{"compound": "Co2Ti10CN4I3", "space_group": "P-4m2", "system": "wavelength: 555, thickness: 200", "method": "r2SCAN", "least plasma energy over polarisations [eV]": 0.00, "ratio of the second-greatest to the greatest of the three principal plasma energies": 1, "reflectance at 555 nm [%]": 30, "plasmonic quality −ε1/ε2 at 555 nm": 0.00, "lightness L*": 62, "redness a*": 6}
{"compound": "NbW2C3", "space_group": "P-6m2", "method": "isotropic Eliashberg theory in r2SCAN", "superconducting temperature by isotropic Eliashberg theory in r2SCAN [K]": 2.6}
{"compound": "CsRbMgGeTe4", "space_group": "C2", "method": "DD-r2SCANH with spin-orbit coupling", "calculated band gap [eV]": 2.36}
{"compound": "Ti2V3O10", "space_group": "Pmn21", "method": "HSEsol", "formation energy [eV/atom]": -2.88}
{"compound": "AgCuIn2S4", "space_group": "Pc", "system": "bands: hse06, direction: fastest, kelvin: 300, field: 100, length: 50", "method": "ensemble Monte Carlo (on r2SCAN's valleys corrected by HSE06)", "mean velocity of electrons over their first 50 nm at 100 kV/cm [10⁷ cm/s]": 3.35, "electron mobility along the field by Monte Carlo [cm²/(V s)]": 1300}
{"compound": "Mn3Co4As4", "space_group": "R3m", "method": "r2SCAN", "net magnetic moment [μB/atom]": 0.00}
{"compound": "CaAl2Si2-type BaCd2As2", "method": "AMSET without the carriers' screening of phonons (r2SCAN's bands fitted to HSE06's, with spin-orbit coupling)", "share of polar phonons in the pure crystal's scattering of holes at 300 K [%]": 99, "ratio of the best axis's peak power factor with holes at 300 K by AMSET to the worst axis's at that doping": 1.1, "peak power factor with holes at 300 K by AMSET along the best axis [μW/(cm K²)]": 7.6, "conductivity with 10¹⁹ holes per cm³ at 300 K by AMSET [S/cm]": 110, "mobility with 10¹⁹ holes per cm³ at 300 K by AMSET [cm²/(V s)]": 69}
{"compound": "CuZn2GaTe4", "space_group": "I-4", "method": "DD-r2SCANH with spin-orbit coupling", "calculated band gap [eV]": 1.28}